Computed values

Compound, Space group, Case, Theory, Remark, Result
SnGe3S2Se2, Pm, -, PBEsol, doubtful: it includes the strain energy of another functional's geometry, formation energy -0.36 eV atom⁻¹
GeSi3C3Sn, P3m1, at 1 GPa, rev-vdW-DF2, -, lattice constant a 3.209 Å; c-axis length 25.30 Å; crystallographic density Dx 4.585 g/cm³; ⟨dNN⟩ 1.998 Å; distance from tin to the closest atom in its first coordination shell 2.049 Å; longest Sn–neighbour distance in the first coordination sphere 2.264 Å